Computed values

formula & symmetry & system & method & defect formation enthalpy ΔH$_{f}$ [eV] \\
\hline
Ba$_{4}$Sc$_{3}$O$_{10}$ & I4/mmm & neutral V$_\text{Ba}$ (9-fold site), 34-atom supercell, referenced to the pure elements & PBEsol & 9.30 \\